Simulation summary

Calculations on La₃AuAg₃ [Imm2] with r2SCAN yield a lattice constant a of 3.898 Å, a lattice constant b of 4.703 Å, a lattice constant c of 20.75 Å, a density of 8.185 g/cm³, a mean distance to the nearest neighbour of 2.961 Å and a shortest distance between two atoms of 2.734 Å.
With r2SCAN, we obtain for a (112̄0) slab of BaMgAu₂ (about 14 Å thick (on the ordered crystal's own axes), with Ag for the outermost Au) a work function of 3.12 eV.
With r2SCAN, we obtain for Fr₂NbBr₆ [Fm3̄m] a volume of 36.9 Å³/atom.
With PBEsol, we obtain for Co at the Ni position (site 1 of 3) in Ni₇Ge [P6̄m2] (7.14% Co) a density of states within about 0.4 eV of the Fermi level of 1.294 states/eV per atom, a spin polarisation near the Fermi level of -40.91 %, a net spin moment of the cell of 6.302 μB and a largest spin moment on one atom of 1.816 μB.
With HSE06, we obtain for a (100)-oriented surface of LiMgBN₂ [I4̄m2] (11.3 Å film) a calculated band gap of 3.64 eV.
With TM, we obtain for a (010)-oriented surface of ordered Ga₀.₂₅Al₀.₇₅P₀.₅Sb₀.₅ [Cm] (10.3 Å film) an ionization energy of 5.20 eV.
With MACE-MPA-0 (machine-learned potential), we obtain for ordered K₂PdTe₁.₅Se₀.₅ [Cm] a volume of 33.4 Å³/atom.
Calculations on the (001) surface of MgS2 [Pa-3] (12.1 Å film) with SevenNet-0 (machine-learned potential) yield a surface energy of 0.34 J/m2.
With r2SCAN, we obtain for Zr₂Pt₉Sn [P4/mmm] a density of states within about 0.4 eV of the Fermi level of 0.235 states/eV per atom.
Calculations on a (110) slab of CoV (about 10 Å thick, with Ru for the outermost Co) with r2SCAN yield a density of states within about 0.2 eV of the Fermi level of 0.786 states/eV per atom, a spin polarisation near the Fermi level of 34.36 % and a largest spin moment on one atom of 1.503 μB.
With r2SCAN+D3(BJ), we obtain for In at the Zr position in ZrGe₂N₄ [Cc] (16.7% In) (remark: doubtful) a calculated widest gap near the Fermi level of 1.058 eV.
Calculations on a (010) slab of BeZnS₂ (about 7 Å thick ({110} on the underlying cubic axes)) with vdW-DF3-opt2 yield an ionization energy of 6.48 eV.
Calculations on Ca2Pd2Cu [C2/m] with PBEsol (remark: doubtful: it relaxed to a cell whose proportions differ from the given one's by over 8%) yield a density of states within about 0.4 eV of the Fermi level of 0.366 states/eV per atom.
With HSE06, we obtain for the (110) surface of WIr3Co2 [C2/m] (5.1 Å film) (remark: doubtful: it includes the strain energy of another functional's geometry) a surface energy of 2.77 J/m2.
Calculations on a (010)-oriented surface of orthorhombic ZnGeN₂ (9.6 Å film) with LAK (remark: doubtful: it includes the strain energy of another functional's geometry) yield a surface energy of 1.86 J/m2.
With WC, we obtain for NbGa₅Se₉ [P1] (close pair) (remark: doubtful: it includes the strain energy of another functional's geometry) an interaction energy of the pair (negative for attraction) of -1.609 eV.
Calculations on a freestanding sheet of SbSeCl [C2/m] (1 layer) with PBEsol+D3(BJ) yield an ionization energy of 6.10 eV.
With r2SCAN, we obtain for a neutral native C interstitial in Ta₂Nb₃C₂N₃ [P3m1] (40-atom cell) a largest shift of a host atom of 0.088 Å.
Calculations on CaRhSb2 [P4/nmm] with PBEsol yield a lowest optical phonon at the zone centre (negative if imaginary) of 53.99 cm⁻¹.
Calculations on a (100)-oriented surface of MgCoGe [P4/nmm] (5.8 Å film) with r2SCAN+rVV10 yield a work function of 4.26 eV.
Calculations on Zr at the Ta position in Ca₂LaTaO₆ [R3̄] (1 in 7) with r2SCAN yield a lattice constant a of 5.935 Å, a lattice constant c of 14.32 Å, a mean distance from the doped site to its 6 nearest neighbours of 2.101 Å and a change in volume per atom of 0.781 %.
Calculations on B1 InP with LDA yield a density of states within about 0.4 eV of the Fermi level of 0.507 states/eV per atom.
Calculations on Ti₃MoAl₂ [Cmmm] with r2SCAN yield an energy of formation of -0.41 eV/atom.
With PET-OMAD-S (machine-learned potential), we obtain for a (101̄0)-oriented surface of Sc₃Rh₂In₃ [P6̄2m] (6.4 Å film) a surface energy of 1.57 J/m2.